First-principles data

## gas-phase reaction [Mg(OSiMe3)2]2 → 2 Mg(OSiMe3)2
a collision-limit estimate on ωB97M(2)//PBE0-D3(BJ) results
remark: not checked against measurements
log10 of the upper-bound first-order rate constant (s⁻¹) in the high-pressure limit at 200 °C: -9.3
log10 of the upper-bound first-order rate constant (s⁻¹) in the high-pressure limit at 300 °C: -4.0
log10 of the upper-bound first-order rate constant (s⁻¹) in the high-pressure limit at 400 °C: -0.3

## gas-phase reaction SiF3Cl → SiF3 + Cl
a collision-limit estimate on PBE0-D3(BJ) results
remark: not checked against measurements
log10 of the upper-bound first-order rate constant (s⁻¹) in the high-pressure limit at 200 °C: -35.6
log10 of the upper-bound first-order rate constant (s⁻¹) in the high-pressure limit at 300 °C: -26.4
log10 of the upper-bound first-order rate constant (s⁻¹) in the high-pressure limit at 400 °C: -20.0

## gas-phase reaction As(OH)2 → As(OH) + OH
a collision-limit estimate on CCSD(T)//PBE0-D3(BJ) results
remark: not checked against measurements
log10 of the upper-bound first-order rate constant (s⁻¹) in the high-pressure limit at 200 °C: -20.7
log10 of the upper-bound first-order rate constant (s⁻¹) in the high-pressure limit at 300 °C: -14.2
log10 of the upper-bound first-order rate constant (s⁻¹) in the high-pressure limit at 400 °C: -9.6

## gas-phase reaction TiCpCl3 → TiCpCl2 + Cl
a collision-limit estimate on r²SCAN-D4//PBE0-D3(BJ) results
remark: not checked against measurements
log10 of the upper-bound first-order rate constant (s⁻¹) in the high-pressure limit at 200 °C: -23.1
log10 of the upper-bound first-order rate constant (s⁻¹) in the high-pressure limit at 300 °C: -16.0
log10 of the upper-bound first-order rate constant (s⁻¹) in the high-pressure limit at 400 °C: -10.9

## gas-phase reaction AlH(NMe2)2 → AlH(NMe2) + NMe2
a collision-limit estimate on ωB97M(2)//PBE0-D3(BJ) results
remark: not checked against measurements
log10 of the upper-bound first-order rate constant (s⁻¹) in the high-pressure limit at 200 °C: -22.9
log10 of the upper-bound first-order rate constant (s⁻¹) in the high-pressure limit at 300 °C: -15.5
log10 of the upper-bound first-order rate constant (s⁻¹) in the high-pressure limit at 400 °C: -10.3

## gas-phase reaction TiCp2(NH2)2 → TiCp2(NH2) + NH2
a collision-limit estimate on PBE0-D3(BJ) results
remark: not checked against measurements
log10 of the upper-bound first-order rate constant (s⁻¹) in the high-pressure limit at 200 °C: -4.8
log10 of the upper-bound first-order rate constant (s⁻¹) in the high-pressure limit at 300 °C: -0.8
log10 of the upper-bound first-order rate constant (s⁻¹) in the high-pressure limit at 400 °C: 1.9

## gas-phase reaction Rh(iPr-amd)(chd) → Rh(chd) + iPr-amd, chd: 1,3-cyclohexadiene, iPr-amd: N,N'-diisopropylacetamidinato
a collision-limit estimate on ωB97M(2)//PBE0-D3(BJ) results
remark: not checked against measurements; far from the other functionals; a structure keeps a stray imaginary mode
log10 of the upper-bound first-order rate constant (s⁻¹) in the high-pressure limit at 200 °C: -28.3
log10 of the upper-bound first-order rate constant (s⁻¹) in the high-pressure limit at 300 °C: -19.6
log10 of the upper-bound first-order rate constant (s⁻¹) in the high-pressure limit at 400 °C: -13.5

## gas-phase reaction Sn(OEt)4 → Sn(OEt)3 + OEt
a collision-limit estimate on PBE0-D3(BJ) results
remark: not checked against measurements
log10 of the upper-bound first-order rate constant (s⁻¹) in the high-pressure limit at 200 °C: -10.6
log10 of the upper-bound first-order rate constant (s⁻¹) in the high-pressure limit at 300 °C: -5.0
log10 of the upper-bound first-order rate constant (s⁻¹) in the high-pressure limit at 400 °C: -1.0

## the gas-phase reaction Ru(EtCp)Me(CO)2 → Ru(EtCp)Me(CO) + CO
a collision-limit estimate on ωB97M-V//PBE0-D3(BJ) results
remark: not checked against measurements
log10 of the upper-bound first-order rate constant (s⁻¹) in the high-pressure limit at 200 °C: -2.5
log10 of the upper-bound first-order rate constant (s⁻¹) in the high-pressure limit at 300 °C: 1.1
log10 of the upper-bound first-order rate constant (s⁻¹) in the high-pressure limit at 400 °C: 3.7

## gas-phase reaction FeF3 → FeF2 + F
a collision-limit estimate on PBE0-D3(BJ) results
remark: not checked against measurements
log10 of the upper-bound first-order rate constant (s⁻¹) in the high-pressure limit at 200 °C: -20.7
log10 of the upper-bound first-order rate constant (s⁻¹) in the high-pressure limit at 300 °C: -14.3
log10 of the upper-bound first-order rate constant (s⁻¹) in the high-pressure limit at 400 °C: -9.8

## the gas-phase reaction RhCp(CO)(OH2) → RhCp(CO) + H2O
a collision-limit estimate on ωB97M-V//PBE0-D3(BJ) results
remark: not checked against measurements; a ground state's spin is unsure
log10 of the upper-bound first-order rate constant (s⁻¹) in the high-pressure limit at 200 °C: 9.3
log10 of the upper-bound first-order rate constant (s⁻¹) in the high-pressure limit at 300 °C: 10.6
log10 of the upper-bound first-order rate constant (s⁻¹) in the high-pressure limit at 400 °C: 11.5

## gas-phase reaction [V(OMe)4]2 → 2 V(OMe)4
a collision-limit estimate on ωB97M(2)//PBE0-D3(BJ) results
remark: not checked against measurements; a ground state's spin is unsure
log10 of the upper-bound first-order rate constant (s⁻¹) in the high-pressure limit at 200 °C: 8.2
log10 of the upper-bound first-order rate constant (s⁻¹) in the high-pressure limit at 300 °C: 10.2
log10 of the upper-bound first-order rate constant (s⁻¹) in the high-pressure limit at 400 °C: 11.6

## gas-phase reaction Hf(iBu)Cl3 → HfCl3 + iBu
a collision-limit estimate on r²SCAN-D4//PBE0-D3(BJ) results
remark: not checked against measurements
log10 of the upper-bound first-order rate constant (s⁻¹) in the high-pressure limit at 200 °C: -12.1
log10 of the upper-bound first-order rate constant (s⁻¹) in the high-pressure limit at 300 °C: -6.5
log10 of the upper-bound first-order rate constant (s⁻¹) in the high-pressure limit at 400 °C: -2.6

## gas-phase reaction Mg(acac)2 → Mg(acac) + acac, acac: acetylacetonato
a collision-limit estimate on PBE0-D3(BJ) results
remark: not checked against measurements
log10 of the upper-bound first-order rate constant (s⁻¹) in the high-pressure limit at 200 °C: -35.1
log10 of the upper-bound first-order rate constant (s⁻¹) in the high-pressure limit at 300 °C: -25.3
log10 of the upper-bound first-order rate constant (s⁻¹) in the high-pressure limit at 400 °C: -18.4

## the gas-phase reaction LuH3 → LuH2 + H
a collision-limit estimate on r²SCAN-D4//PBE0-D3(BJ) results
remark: not checked against measurements
log10 of the upper-bound first-order rate constant (s⁻¹) in the high-pressure limit at 200 °C: -16.0
log10 of the upper-bound first-order rate constant (s⁻¹) in the high-pressure limit at 300 °C: -10.4
log10 of the upper-bound first-order rate constant (s⁻¹) in the high-pressure limit at 400 °C: -6.4

## gas-phase reaction SiH2(AsH3) → SiH2 + AsH3
a collision-limit estimate on PBE0-D3(BJ) results
remark: not checked against measurements; a species has a lower, rearranged form
log10 of the upper-bound first-order rate constant (s⁻¹) in the high-pressure limit at 200 °C: 5.8
log10 of the upper-bound first-order rate constant (s⁻¹) in the high-pressure limit at 300 °C: 7.6
log10 of the upper-bound first-order rate constant (s⁻¹) in the high-pressure limit at 400 °C: 8.9

## gas-phase reaction CrO3 → CrO2 + O
a collision-limit estimate on PBE0-D3(BJ) results
remark: not checked against measurements
log10 of the upper-bound first-order rate constant (s⁻¹) in the high-pressure limit at 200 °C: -24.5
log10 of the upper-bound first-order rate constant (s⁻¹) in the high-pressure limit at 300 °C: -17.1
log10 of the upper-bound first-order rate constant (s⁻¹) in the high-pressure limit at 400 °C: -11.9

## gas-phase reaction GaMe2(vinyl) → GaMe2 + vinyl
a collision-limit estimate on ωB97M-V//PBE0-D3(BJ) results
remark: not checked against measurements
log10 of the upper-bound first-order rate constant (s⁻¹) in the high-pressure limit at 200 °C: -20.3
log10 of the upper-bound first-order rate constant (s⁻¹) in the high-pressure limit at 300 °C: -13.5
log10 of the upper-bound first-order rate constant (s⁻¹) in the high-pressure limit at 400 °C: -8.7

## gas-phase reaction SiMe3(SiCl3) → SiMe3 + SiCl3
a collision-limit estimate on ωB97M-V//PBE0-D3(BJ) results
remark: not checked against measurements
log10 of the upper-bound first-order rate constant (s⁻¹) in the high-pressure limit at 200 °C: -19.6
log10 of the upper-bound first-order rate constant (s⁻¹) in the high-pressure limit at 300 °C: -12.8
log10 of the upper-bound first-order rate constant (s⁻¹) in the high-pressure limit at 400 °C: -7.9

## gas-phase reaction WCl5(OH2) → WCl5 + H2O
a collision-limit estimate on r²SCAN-D4//PBE0-D3(BJ) results
remark: not checked against measurements; spin-orbit coupling is treated only roughly
log10 of the upper-bound first-order rate constant (s⁻¹) in the high-pressure limit at 200 °C: 9.6
log10 of the upper-bound first-order rate constant (s⁻¹) in the high-pressure limit at 300 °C: 10.7
log10 of the upper-bound first-order rate constant (s⁻¹) in the high-pressure limit at 400 °C: 11.5

## gas-phase reaction HfCl2(NMe2)2 → HfCl2(NMe2) + NMe2
a collision-limit estimate on PBE0-D3(BJ) results
remark: not checked against measurements
log10 of the upper-bound first-order rate constant (s⁻¹) in the high-pressure limit at 200 °C: -22.8
log10 of the upper-bound first-order rate constant (s⁻¹) in the high-pressure limit at 300 °C: -15.5
log10 of the upper-bound first-order rate constant (s⁻¹) in the high-pressure limit at 400 °C: -10.4

## gas-phase reaction [InMe]2 → 2 InMe
a collision-limit estimate on r²SCAN-D4//PBE0-D3(BJ) results
remark: not checked against measurements
log10 of the upper-bound first-order rate constant (s⁻¹) in the high-pressure limit at 200 °C: 10.7
log10 of the upper-bound first-order rate constant (s⁻¹) in the high-pressure limit at 300 °C: 11.8
log10 of the upper-bound first-order rate constant (s⁻¹) in the high-pressure limit at 400 °C: 12.5

## the gas-phase reaction NFCl2 → NFCl + Cl
a collision-limit estimate on r²SCAN-D4//PBE0-D3(BJ) results
remark: not checked against measurements
log10 of the upper-bound first-order rate constant (s⁻¹) in the high-pressure limit at 200 °C: 1.7
log10 of the upper-bound first-order rate constant (s⁻¹) in the high-pressure limit at 300 °C: 4.3
log10 of the upper-bound first-order rate constant (s⁻¹) in the high-pressure limit at 400 °C: 6.2

## the gas-phase reaction [V(OH)4]2 → 2 V(OH)4
a collision-limit estimate on PBE0-D3(BJ) results
remark: not checked against measurements; a ground state's spin is unsure; at the collision or kT/h limit
log10 of the upper-bound first-order rate constant (s⁻¹) in the high-pressure limit at 400 °C: 13.1